PW6B95-D3(BJ)//ωB97X-D3(BJ) gives the gas-phase abstraction Rh(EtCp)(CO)2 + O → Rh(cyclo[C(CHCH3)CHCHCHCH])(CO)2 + OH (remark: the same calculation in ωB97M-V missed its lab check on activation energies) a 298 K activation enthalpy for the triplet channel measured from the separated-reactant asymptote of -48.8 kJ/mol.